ScGa3N4 in Cm, Ga vacancy, site 2a at 0.5 0 0.49, in the growth that favours it most | r²SCAN with HSE06 band edges (remark: further charges may be stable) | formation energy (E_F = E_g/2): 6.92 eV
monoclinic Rb2Hg2SnTe4 in C2/m, no. 12, Te-site vacancy, 4i site at (0.49, 0, 0.25), under the growth conditions most favorable for the defect | r²SCAN+rVV10 with HSE06 band edges (remark: further charges may be stable) | formation energy (E_F = E_g/2): 0.07 eV